Computed values

Ni3RhPt3 (R-3) / r2SCAN / sizes of spin moments (with spin-orbit coupling, Ni) 0.96 μB / sizes of spin moments (with spin-orbit coupling, Rh) 0.89 μB / sizes of spin moments (with spin-orbit coupling, Pt) 0.35 μB / net spin moment (with spin-orbit coupling) 4.54 μB per formula unit